DFT results

Compound  System  Functional  Remark  Result
reaction Al(N(CH3)2)3I* → Al(N(CH3)2)2I* + N(CH3)2* on Al-terminated γ-TiAl(110)  -  harmonic transition-state theory on optB88-vdW//rev-vdW-DF2  the same calculation in rev-vdW-DF2 missed its lab check on barriers  decadic logarithm of the forward rate coefficient in s⁻¹ at 200 °C 7.1; decadic logarithm of the forward rate coefficient in s⁻¹ at 300 °C 8.1; decadic logarithm of the forward rate coefficient in s⁻¹ at 400 °C 8.9; common logarithm of the rate constant of the back reaction in s⁻¹ per site, at 300 °C and unit coverages 2.4
dissociation of adsorbed W(CH2) into W* and CH2* on W(110)  -  harmonic transition-state theory on rev-vdW-DF2  this method missed its lab check on barriers  decadic logarithm of the forward rate coefficient in s⁻¹ at 200 °C 10.5; decadic logarithm of the forward rate coefficient in s⁻¹ at 300 °C 10.8; decadic logarithm of the forward rate coefficient in s⁻¹ at 400 °C 11.1; common logarithm of the rate constant of the back reaction in s⁻¹ per site, at 300 °C and unit coverages 7.6
reaction P2* → 2 P* on Si-terminated Mo3Si(110)  -  harmonic transition-state theory on rev-vdW-DF2  this method missed its lab check on barriers; a bond is so stretched that an adsorbate may be little more than its pieces  decadic logarithm of the forward rate coefficient in s⁻¹ at 200 °C 9.8; decadic logarithm of the forward rate coefficient in s⁻¹ at 300 °C 10.3; decadic logarithm of the forward rate coefficient in s⁻¹ at 400 °C 10.7
conversion of adsorbed CH3 and adsorbed oxygen into adsorbed CH2 and adsorbed OH on Mo(321)  -  harmonic transition-state theory on rev-vdW-DF2  this method missed its lab check on barriers  log10 k_fwd (s⁻¹ per site, unit coverages) at 200 °C -1.2; log10 k_fwd (s⁻¹ per site, unit coverages) at 300 °C 1.2; log10 k_fwd (s⁻¹ per site, unit coverages) at 400 °C 3.0; common logarithm of the rate constant of the back reaction in s⁻¹ per site, at 300 °C and unit coverages 7.0
reaction tmeda* → CH3N(CH2)CH2CH2N(CH3)CH3* + H* on Al/Ni-terminated NiAl(110)  tmeda: tetramethylethylenediamine  harmonic transition-state theory on r2SCAN+rVV10//rev-vdW-DF2  the same calculation in rev-vdW-DF2 missed its lab check on barriers  decadic logarithm of the forward rate coefficient in s⁻¹ at 200 °C 1.4; decadic logarithm of the forward rate coefficient in s⁻¹ at 300 °C 3.4; decadic logarithm of the forward rate coefficient in s⁻¹ at 400 °C 4.8; common logarithm of the rate constant of the back reaction in s⁻¹ per site, at 300 °C and unit coverages 4.7; log10 of the probability of reaction per surface impingement from the gas at 300 °C -2.6
reaction Al(acac)I* → Al(acac)* + I* on Al-terminated θ-CuAl2(001)  acac: acetylacetonate  harmonic transition-state theory on rev-vdW-DF2  this method missed its lab check on barriers; the surface itself rearranges  decadic logarithm of the forward rate coefficient in s⁻¹ at 200 °C 6.6; decadic logarithm of the forward rate coefficient in s⁻¹ at 300 °C 7.7; decadic logarithm of the forward rate coefficient in s⁻¹ at 400 °C 8.5; common logarithm of the rate constant of the back reaction in s⁻¹ per site, at 300 °C and unit coverages 12.3
decomposition of adsorbed CH3CH to adsorbed CH3 and adsorbed CH on the Rh(111) surface  -  harmonic transition-state theory on r2SCAN+rVV10//rev-vdW-DF2  the same calculation in rev-vdW-DF2 missed its lab check on barriers; the slab's lower magnetic state isn't used  decadic logarithm of the forward rate coefficient in s⁻¹ at 200 °C 3.1; decadic logarithm of the forward rate coefficient in s⁻¹ at 300 °C 4.8; decadic logarithm of the forward rate coefficient in s⁻¹ at 400 °C 6.0; common logarithm of the rate constant of the back reaction in s⁻¹ per site, at 300 °C and unit coverages 1.6
reaction RhH(PF3)3(a) → Rh(PF3)3(a) + H(a) on RhSi(011) in the MnP structure with Si termination (axes b < a < c)  -  harmonic transition-state theory on r2SCAN+rVV10//rev-vdW-DF2  the same calculation in rev-vdW-DF2 missed its lab check on barriers  decadic logarithm of the forward rate coefficient in s⁻¹ at 200 °C 12.9; decadic logarithm of the forward rate coefficient in s⁻¹ at 300 °C 12.9; decadic logarithm of the forward rate coefficient in s⁻¹ at 400 °C 13.0; common logarithm of the rate constant of the back reaction in s⁻¹ per site, at 300 °C and unit coverages 10.0
B-transfer step from adsorbed BBB to the Ru(0001) surface, BBB* → B2* + B*  -  harmonic transition-state theory on RPBE//rev-vdW-DF2  -  decadic logarithm of the forward rate coefficient in s⁻¹ at 200 °C 4.5; decadic logarithm of the forward rate coefficient in s⁻¹ at 300 °C 6.0; decadic logarithm of the forward rate coefficient in s⁻¹ at 400 °C 7.1; common logarithm of the rate constant of the back reaction in s⁻¹ per site, at 300 °C and unit coverages 9.4
surface step AlCl* + H* → Al* + HCl* on the Al/Co-terminated CoAl(110) surface  -  harmonic transition-state theory on rev-vdW-DF2  this method missed its lab check on barriers; no saddle was found on the path  log10 k_fwd (s⁻¹ per site, unit coverages) at 200 °C -13.1; log10 k_fwd (s⁻¹ per site, unit coverages) at 300 °C -8.2; log10 k_fwd (s⁻¹ per site, unit coverages) at 400 °C -4.8
H-transfer step from adsorbed COOH to the Ir(111) surface, COOH* → CO2* + H*  -  harmonic transition-state theory on rev-vdW-DF2  this method missed its lab check on barriers  decadic logarithm of the forward rate coefficient in s⁻¹ at 200 °C 4.2; decadic logarithm of the forward rate coefficient in s⁻¹ at 300 °C 5.7; decadic logarithm of the forward rate coefficient in s⁻¹ at 400 °C 6.8; common logarithm of the rate constant of the back reaction in s⁻¹ per site, at 300 °C and unit coverages 4.4
reaction of Al(N(CH3)2)2* with Ta(CH3)3Cl2* to form Al(N(CH3)2)2Cl* and Ta(CH3)3Cl* on Al-terminated Al3Ta(110)  -  harmonic transition-state theory on optB88-vdW//rev-vdW-DF2  the same calculation in rev-vdW-DF2 missed its lab check on barriers; an adsorbed state has a lower form, perhaps behind a barrier; the program warned about an electronic state; a lower minimum lies just before the saddle  log10 k_fwd (s⁻¹ per site, unit coverages) at 200 °C 13.0; log10 k_fwd (s⁻¹ per site, unit coverages) at 300 °C 13.1; log10 k_fwd (s⁻¹ per site, unit coverages) at 400 °C 12.8